Simulation summary

Compound; Space group; Case; Theory; Remark; Result
Si; Fd-3m; Na interstitial at the perfect screw dislocation, Burgers vector 1/2⟨110⟩, line along ⟨110⟩, core structure: glide set, reconstructed with a double period, one defect per 15.4 Å of line; r²SCAN; "this method missed its lab check; the clean core has a lower form, which was corrected for"; E_b to the dislocation (q = +1, E_b > 0 attractive) 1.37 eV
SiC; P63mc; Sc on Si's site at the Si core of the Frank partial of vacancy type, 4H polytype, Burgers vector 1/4[0001], line along ⟨11-20⟩, fault plane (0001), lowest core structure found, one defect per 12.3 Å of line; r²SCAN; "this method missed its lab check in Si; the clean core has a lower form, which was corrected for"; "defect–dislocation binding energy at midgap E_F, q = 0 at the core and q = -1 in the bulk, positive for attraction 2.31 eV; E_b to the dislocation (q = 0, E_b > 0 attractive) 3.37 eV; E_b to the dislocation (q = -1, E_b > 0 attractive) 2.13 eV"
GaAs; F-43m; Ni replacing Ga at the As-core Frank partial of vacancy type, Burgers vector 1/3⟨111⟩, line along ⟨110⟩, fault plane (111), lowest core structure found, one defect per 16.0 Å of line; r²SCAN; "this method missed its lab check in Si; includes the potential of a charged line, which depends on the cell"; "E_b to the dislocation (E_b > 0 attractive), E_F − E_VBM = 0.09 eV 0.84 eV; E_b to the dislocation (E_b > 0 attractive), E_F − E_VBM = 0.85 eV 0.67 eV"